Al$_2$SbAs in P$\bar{4}$m2, No. 115, Mo$_{Al}$, chemically ordered alloy, elemental reservoirs (Δμ$_i$ = 0 for all species) by HSE06 (remark: a hybrid suits this metal reservoir poorly; not checked against measurements) → formation energy with Fermi level in mid gap 2.84 eV, most stable charge with Fermi level in mid gap 0.00 e, formation energy with Fermi level at valence band top (charge +1) 2.33 eV, formation energy with Fermi level at valence band top (charge 0) 2.84 eV
SiI3OCH(CH3)2 adsorbed on Si/Ti-terminated Ti5Si3(0001) by detailed balance with unit sticking on RPBE//rev-vdW-DF2 (remark: the same calculation in rev-vdW-DF2 missed its lab check on binding energies; the program warned about an electronic state; an adsorbate has partly split) → log10 of the desorption rate constant in s⁻¹ (200 °C) 5.7, log10 of the desorption rate constant in s⁻¹ (300 °C) 7.9, log10 of the desorption rate constant in s⁻¹ (400 °C) 9.5
V_O–N complex near the a-ZrO$_2$/a-Al$_2$O$_3$ interface, depth in a-Al$_2$O$_3$ = 0.1 Å, relative to interface 1 by HSE06 (remark: one site in one model; a metastable level; the defect moves or rebonds away from this site; includes a wider rearrangement of the stack; an unsure charge correction; its depth differs with its charge; this method missed its lab check) → transition level above valence band of amorphous ZrO2 (+5/+4) 2.10 eV, transition level above valence band of amorphous ZrO2 (+4/+3) 2.11 eV
beta-Ga$_2$O$_3$, Li$_{Ga}$-Ti$_{Ga}$ pair, charge +2, spin 3/2, on the Ga site with 4 O at a mean 1.84 Å and the Ga site with 6 O at a mean 2.00 Å, about Cs symmetry, nucleus: Ti with 6 O at 1.88 to 2.13 Å, part of the defect, 3.65 Å from the atom with the most spin by HSE06 (remark: transition-metal guests' couplings missed their lab check; the ground state is unsure) → principal ⁴⁷Ti hyperfine value (smallest in size) -0.05 MHz, principal ⁴⁷Ti hyperfine value (middle in size) 0.07 MHz, principal ⁴⁷Ti hyperfine value (largest in size) 0.09 MHz, core-polarization part of the isotropic ⁴⁷Ti hyperfine coupling -0.02 MHz
the aqueous cleavage of the Ge-O bond of Ge(OH)3-OSiH3 (a cluster model of SiGe's oxide) by OH⁻, 2 further explicit waters, etchant at 1 mol/L, associative path by ωB97M-V/C-PCM//B3LYP-D4 (remark: this method missed its lab check; the change with temperature is unreliable) → log10 of the Eyring rate per bond in s⁻¹ (80 °C, 1 mol/L of etchant) 8.5
gas-phase dissociation CrO2(NEtMe)2⁺ → CrO(NEtMe)2⁺ + O by ωB97M-V//ωB97X-D3(BJ) (remark: not checked against measurements; the double hybrid and the other functionals disagree; spin-contaminated) → dissociation energy at 0 K 4.28 eV
aqueous-phase reaction Si(CH$_2$OH)(OH)$_2$-OSiH$_3$ + H$_3$PO$_4$ breaking the Si-O bond (cluster model of a low-k film or silane monolayer), 3 extra explicit H2O, [etchant] = 1 M, associative pathway by ωB97M-V/C-PCM//B3LYP-D4 (remark: this method missed its lab check) → Gibbs energy of the reactant complex relative to the separated reactants (25 °C) 6.1 kJ/mol, Gibbs energy of the first intermediate relative to the separated reactants (adduct, 25 °C) 49.0 kJ/mol, Gibbs energy of the second transition state relative to the separated reactants (H transfer, 25 °C) 61.6 kJ/mol, Gibbs energy of the second intermediate relative to the separated reactants (adduct, 25 °C) 49.7 kJ/mol, Gibbs energy of the third transition state relative to the separated reactants (Si-O breaks, 25 °C) 53.2 kJ/mol, Gibbs energy of the product complex relative to the separated reactants (25 °C) 21.8 kJ/mol
a-InGaZnO (In:Ga:Zn = 1:1:4), O atom (bonded to 4 Zn at 1.96 to 2.13 Å), non-defective cell, melt-quench realization 5 by LAK on r2SCAN geometries (remark: such values missed their lab check; a learned potential made the glass) → quadrupole coupling C_Q of ¹⁷O 3.26 MHz